Q: What does harmonic transition-state theory on r2SCAN+rVV10//rev-vdW-DF2 give for the Al(C<sub>2</sub>H<sub>5</sub>)–I bond-breaking step Al(C<sub>2</sub>H<sub>5</sub>)I* → Al(C<sub>2</sub>H<sub>5</sub>)* + I* on Al-terminated D023-ZrAl<sub>3</sub>(110) (remark: the same calculation in rev-vdW-DF2 missed its lab check on barriers; no saddle was found on the path)?
A: The log10 of the site-normalized backward rate constant in s⁻¹ at unit coverages, 300 °C is 11.3.

Task: estimate the harmonic transition-state theory on RPBE//rev-vdW-DF2 result for the step in which adsorbed Al(C2H5)3 and adsorbed RuF5 react to give adsorbed Al(C2H5)3F and adsorbed RuF4 on Al/Ru-terminated RuAl(110) (remark: a bond is so stretched that an adsorbate may be little more than its pieces; further bonds break past the saddle).
Answer: log10 of the site-normalized backward rate constant in s⁻¹ at unit coverages, 300 °C -2.1

Task: estimate the harmonic transition-state theory on optB88-vdW//rev-vdW-DF2 result for AlH(CH<sub>3</sub>)<sub>2</sub>Cl* dissociating to AlH(CH<sub>3</sub>)Cl* + CH<sub>3</sub>* on Al/Cu-terminated θ-CuAl<sub>2</sub> (101) (remark: the same calculation in rev-vdW-DF2 missed its lab check on barriers; the barrier may be far too high, as the path may not begin at the reactant's lowest pose).
Answer: log10 of the site-normalized backward rate constant in s⁻¹ at unit coverages, 300 °C 5.2

Task: estimate the harmonic transition-state theory on RPBE//rev-vdW-DF2 result for the reaction Ru(cymene)(chd)* + O* → Ru(chd)* + cyclo[C(CH(CH3)2)CHCHC(CH3)(O)CHCH]* on Ru(10-11) (chd: 1,3-cyclohexadiene, cymene: p-cymene) (remark: an adsorbate's ring lies on the surface, and has nearly left its metal; the path may rise further; only an estimate, as no saddle converged).
Answer: log10 of the site-normalized backward rate constant in s⁻¹ at unit coverages, 300 °C -12.3